First-principles data

compound & symmetry & case & functional & formation energy with Fermi level in mid gap [eV] \\
\hline
orthorhombic Ba2CaBi2 & Cmc21 & interstitial hydrogen, in the growth that favours it most & r²SCAN+rVV10 with HSE06 band edges & 0.97 \\